r2SCAN meta-GGA gives hexagonal titanium niobium vanadium boride TiNb10VB24 (P-6m2) a calculated density of 6.54 g cm⁻³, an energy relative to competing phases of 8 meV/atom, an energy of cohesion of 6.96 eV atom⁻¹ and a DOS at the Fermi level of 0.31 per eV per atom.
r2SCAN meta-GGA gives monoclinic mercury indium oxide HgIn15O24 (P2/c) a calculated density of 7.24 g cm⁻³, an energy relative to competing phases of 26 meV/atom and an energy of cohesion of 4.35 eV atom⁻¹.
r2SCAN meta-GGA gives SrCaBiTaO6 (P21) a calculated density of 7.27 g cm⁻³, an energy relative to competing phases of 29 meV/atom and an energy of cohesion of 5.91 eV atom⁻¹.
r2SCAN meta-GGA predicts that orthorhombic cobalt rhodium arsenide CoRhAs (Pnma) has a calculated density of 10.13 g cm⁻³, an energy relative to competing phases of 115 meV/atom, an energy of cohesion of 4.60 eV atom⁻¹ and a DOS at the Fermi level of 0.52 per eV per atom.